At the HSE03 level, TiO2 [P6422] shows a theoretical minimum direct energy gap of 4.913 eV. Experimentally, TiO2 (anatase, I41/amd) has a smallest direct gap of 3.5 eV.